Ag1 F4 K1 (space group I4/mcm, no. 140), point defect V_Ag×, cell size N_atoms = 24 by TM → net spin magnetization integrated over the cell 3 Bohr magnetons, maximum local spin moment 0.541 Bohr magnetons